{"formula": "VMo2S4", "sg": "#12", "xc": "MS-PBEl", "formation energy [eV per atom]": -0.7}
{"formula": "AsSe (arsenic monoselenide)", "sg": "#14", "case": "+2% uniaxial strain parallel to [010]", "xc": "rev-vdW-DF2", "electron effective mass [electron masses]": 0.53}